First-principles data

With rev-vdW-DF2, we obtain for the reaction AlH(CH3)2F* → AlH(CH3)2* + F* on Al/Ir-terminated IrAl(110) a r(Al···F) of the scissile bond in the transition structure of 2.71 angstrom, a magnitude of the TS imaginary frequency with the slab atoms held fixed of 123 cm^-1, a Bader charge on the adsorbate in the transition state (net) of -0.40 e and a ZPE difference between transition state and initial state of -0.06 eV. With rev-vdW-DF2, we obtain for Al(CH₃)₃F* → Al(CH₃)₃* + F* on Mo(111) (remark: the saddle is mainly another motion than the bond's breaking) a r(Al···F) of the scissile bond in the transition structure of 1.83 angstrom, a magnitude of the TS imaginary frequency with the slab atoms held fixed of 47 cm^-1, a Bader charge on the adsorbate in the transition state (net) of -0.71 e and a ZPE difference between transition state and initial state of -0.02 eV.